Calculated properties

Crystal  Space group  Case  Method  Remark  Result
Ti3Rh4Au  R-3m  (10-10) slab, 6.3 Å thin film  hybrid DFT (HSE06)  -  calculated electronic band gap 0.00 eV
MgPd5Al4  P4/mmm  (110) slab, 8.6 Å thin film  HSEsol  -  DOS within ~0.2 eV of EF 0.328 states/eV per atom
La2Pd4AuSb3  C222  Pt_Pd defect (site 2 of 3), substituted fraction x = 1/12  DFT (LDA)  doubtful: it includes the strain energy of another functional's geometry  substitutional energy 0.11 eV
BaVAsO6  P312  (11-20) surface, 7.5 Å film  HISS  doubtful: it includes the strain energy of another functional's geometry  γ_surf 0.46 J/m2
Fr2Ni3S4  Fmmm  -  DFT (r2SCAN)  doubtful  electron effective mass 1.01 m0
Sr2CuSi2O7  P-42_1m  -  DFT (LDA)  -  magnetization M 0.08 μB per atom
HfIrGe  P6_3mc  -  MS-B86bl  -  DOS within ~0.2 eV of EF 0.588 states/eV per atom
Nb2Mo6CN7  P3m1  -  PET-OMat-S (machine-learned potential)  -  E_form -0.60 eV/atom
ZrTiSn  P31m  neutral Ti-on-Zr antisite, 27-atom cell  DFT (r2SCAN)  -  DOS within ~0.4 eV of EF 0.722 states/eV per atom
PdNi5  P-62m  -  v2-sregTM  -  DOS within ~0.2 eV of EF 1.706 states/eV per atom; spin polarization around the Fermi energy -82.45 %; maximum site-projected spin moment 0.710 Bohr magnetons
γ′-trinickel aluminide  -  (311) slab, 6.4 Å thin film  DFT-PBEsol  -  mean nearest-neighbour distance 2.398 Å; z_max − z_min of the slab's atomic positions 5.109 Å; minimum nearest-neighbour distance 2.380 Å
LaMnNP  P4/nmm  -  HISS  -  DOS within ~0.4 eV of EF 0.106 states/eV per atom; spin polarization around the Fermi energy -14.27 %; maximum site-projected spin moment 2.406 Bohr magnetons
Sr2AuSb  Fm-3m  (110) slab, 11.0 Å thin film  HISS+SOC  -  electron affinity χ 2.65 eV
RhIr2Te6  C2/m  -  DFT (r2SCAN)  -  lattice parameter a 20.04 Å; cell length b 4.027 Å; unit-cell parameter c 5.410 Å; β (conventional cell) 90.30 deg
Mo2As2P  Imm2  -  DFT (r2SCAN)  -  volume 17.1 Å³/atom
CuSn2  Fm-3m  (111) slab, 14.8 Å thin film  DFT (r2SCAN)  -  mean nearest-neighbour distance 2.749 Å; z_max − z_min of the slab's atomic positions 12.96 Å; minimum nearest-neighbour distance 2.704 Å